[hybrid DFT (HSE06)] bilayer of a-Al2O3 on top of a-InGaZnO4, Al atom (bonded to 4 O at 1.78 to 1.83 Å; 2.2 Å from the defect's centre; 1.2 Å into the amorphous Al2O3 from the interface) at an O vacancy (charge +2; 0.4 Å into the amorphous Al2O3 from the interface) in a stack (remark: one small model of the interface; includes a wider rearrangement of the stack; atoms move off their sites): intrinsic-atomic-orbital (IAO) charge of Al (ground state) = 1.28 e